Simulation summary

TaP (space group No. 109), N_i^0, 36-atom cell, P-rich / OFR2 (remark: doubtful: it includes the strain energy of another functional's geometry) / defect formation enthalpy ΔHf 1.2 eV
In3P2As (space group No. 6), In_i^0, 24-atom cell, from the pure elements / GGA-PBEsol (remark: doubtful) / defect formation enthalpy ΔHf 3.0 eV
NaRa2O6At (space group Fm-3m), neutral Cu interstitial, 30-atom cell, from the pure elements / GAM (remark: doubtful: it includes the strain energy of another functional's geometry) / defect formation enthalpy ΔHf 3.6 eV
BaRh2Zn (space group R3m), neutral Zn vacancy, 32-atom cell, from the pure elements / GGA-PBEsol / defect formation enthalpy ΔHf 1.9 eV
ScPdNi4 (space group No. 216), Ni_Pd^0, 24-atom cell, from the pure elements / TM (remark: doubtful: it includes the strain energy of another functional's geometry) / defect formation enthalpy ΔHf 0.9 eV
Cu14InGa (space group No. 123), In_Cu^0 (site 1 of 5), 32-atom cell, from the pure elements / GGA-PBEsol / defect formation enthalpy ΔHf 0.1 eV
In4NAs3 (space group Amm2), neutral In vacancy (next to 2 N), 32-atom cell, from the pure elements / GGA-PBEsol / defect formation enthalpy ΔHf 2.3 eV
BaAg2GeS4 (space group No. 23), V_Ge^0, 32-atom cell, from the pure elements / rev-vdW-DF2 (remark: doubtful: it includes the strain energy of another functional's geometry) / defect formation enthalpy ΔHf 3.6 eV
InAl5N6 (space group No. 156), V_N^0 (site 6 of 6), 48-atom cell, from the pure elements / GGA-PBEsol / defect formation enthalpy ΔHf 1.3 eV
V3Mo (space group No. 225), v_Mo^0, 32-atom cell, V-rich / DFT-LDA (remark: doubtful: it includes the strain energy of another functional's geometry) / defect formation enthalpy ΔHf 3.8 eV
MgTiIrRh (space group No. 216), Ti_Ir^0, 32-atom cell, from the pure elements / HSE (remark: doubtful: it includes the strain energy of another functional's geometry) / defect formation enthalpy ΔHf 3.5 eV
Ca3Pd4Al4 (space group I-42m), neutral Ca vacancy (site 2 of 2), 33-atom cell, from the pure elements / HSE (remark: doubtful: it includes the strain energy of another functional's geometry) / defect formation enthalpy ΔHf 2.7 eV
KCuH2 (space group No. 122), V_Cu^0, 32-atom cell, from the pure elements / GGA-PBEsol / defect formation enthalpy ΔHf 1.2 eV
In3Ga3S8 (space group No. 44), V_In^0 (4-fold site), 28-atom cell, from the pure elements / r²SCAN / defect formation enthalpy ΔHf -0.6 eV
In2GaAs2Sb (space group No. 25), V_As^0 (site 3 of 4), 24-atom cell, from the pure elements / vdW-DF2 (remark: doubtful: it includes the strain energy of another functional's geometry) / defect formation enthalpy ΔHf 0.9 eV
Ti4As3 (space group No. 220), As_Ti^0, 28-atom cell, As-rich / rMS-RPBEl (remark: doubtful: it includes the strain energy of another functional's geometry) / defect formation enthalpy ΔHf 0.7 eV
La3CdAlS7 (space group No. 173), Al_i^0, 24-atom cell, from the pure elements / GGA-PBEsol / defect formation enthalpy ΔHf 2.2 eV
LaCuGa (space group No. 157), H_i^0, 27-atom cell, from the pure elements / r²SCAN / defect formation enthalpy ΔHf -0.5 eV
Mg12RhIn3 (space group P4/mmm), neutral Mg vacancy (site 4 of 5), 32-atom cell, from the pure elements / HSE (remark: doubtful: it includes the strain energy of another functional's geometry) / defect formation enthalpy ΔHf 0.8 eV
CdZn2S2Se (space group P63mc), neutral S vacancy (next to 4 Zn), 48-atom cell, from the pure elements / HSE / defect formation enthalpy ΔHf 3.8 eV
MgTe (space group No. 44), He_i^0, under +0.5% of biaxial strain in the (110) plane, 32-atom cell, Mg-rich / SevenNet-l3i5 (machine-learned potential) / defect formation enthalpy ΔHf 0.0 eV
Hf7ZrN8 (space group No. 2), V_Hf^0 (site 1 of 4), 32-atom cell, from the pure elements / GGA-PBEsol / defect formation enthalpy ΔHf 2.3 eV
Ba3SnN (space group No. 194), V_Ba^0, 30-atom cell, from the pure elements / DFT-LDA (remark: doubtful: it includes the strain energy of another functional's geometry) / defect formation enthalpy ΔHf 2.9 eV
SbBrCl3 (space group No. 1), V_Br^0 (site 1 of 2), 30-atom cell, from the pure elements / DFT-LDA (remark: doubtful: it includes the strain energy of another functional's geometry) / defect formation enthalpy ΔHf 1.0 eV